| Formula | Symmetry | Case | Method | Remark | Calculated band gap [eV] |
|---|---|---|---|---|---|
| Ca2FeO3Cl | - | atomically thin sheet, in-plane strain: -1%, biaxial | PW91 | - | 0.00 |
| ordered W0.25Mo0.75S2 | P-6m2, No. 187 | - | PBE+D3(BJ) | doubtful: the k-points may have missed a band edge, or a crossing of bands | 0.78 |